formula & symmetry & case & method & remark & result \\
\hline
quartz (SiO$_2$) & P3$_2$21 & Sb-for-Si substitution (SbSi), total magnetic moment 0 μB for q = +1 and 1 μB for q = 0 & DD-r2SCAN & such values missed their lab check & vertical emission energy if radiative (electron capture at charge +1) 3.17 eV; vertical photoionization energy (electron release from charge 0) 7.53 eV; vertical emission energy if radiative (hole capture at charge 0) 3.05 eV; vertical photoionization energy (hole release from charge +1) 7.41 eV \\
InGaZnO$_4$ in the amorphous state & - & Ga atom (bonded to 5 O; 3.30 Å from the defect) at interstitial H (charge -1; as H on metal; nearest metals Zn at 1.7 Å, In at 1.9 Å, Zn at 2.7 Å, In at 2.9 Å and Ga at 3.3 Å) & DFT-r2SCAN & not checked against measurements; a learned potential made the glass; usually not the lowest form at this charge; includes a lasting rearrangement of the glass; without the cell's charged background, about 0.2 eV higher per unit of positive charge; with the core hole its sign may differ & initial-state Ga 1s binding-energy shift (relative to its element's mean in the defect-free film) -0.34 eV; initial-state Ga 1s binding-energy shift (relative to the same atom without the defect) -0.09 eV \\
monoclinic HfO$_2$ & - & Br-for-O substitution (BrO), O sublattice position coordinated by 3 Hf atoms, mean separation 2.08 Å, total spin magnetization 0 μB (charge state +3), 1 μB (charge state +2) & HSE06 + one-dimensional multiphonon theory & it has rearranged away from the named sites; a lower electronic state was found; one charge is never the lowest (negative U); the host also self-traps holes; the repulsion is overstated; such values missed their lab check badly, and real capture can be far faster & direct multiphonon capture cross-section at 300 K (hole capture at charge +2) 1.8e-21 cm²; direct multiphonon capture cross-section at 150 K (hole capture at charge +2) 1.3e-24 cm²; direct multiphonon capture cross-section at 450 K (hole capture at charge +2) 4.3e-20 cm²; direct multiphonon capture coefficient at 300 K (hole capture at charge +2) 1.2e-14 cm³/s; activation energy of the capture cross-section near 300 K (hole capture at charge +2) 0.23 eV \\
clean (2 × 1) Si(001) surface & - & band of the antisymmetric deformation of SiH3 bonded to Sn (2 modes per cell) at the reacting site after the step SiH4(g) → SiH3* + H* (at the two atoms of one dimer (bare Si and bare Sn)), slab model with a cell area of 2.4 nm² & rev-vdW-DF2 & the product may have lower forms & harmonic wavenumber (intensity-weighted mean) 905 cm-1 \\
F–H bond scission in adsorbed HF on Ru(0001) with a F precoverage of 9.8 × 10^14 cm⁻² & - & periodic surface cell of 1.02 square nanometres & optB88-vdW//rev-vdW-DF2 & not checked against measurements; an adsorbed state may be short-lived & reaction energy (each species adsorbed separately) 0.47 eV \\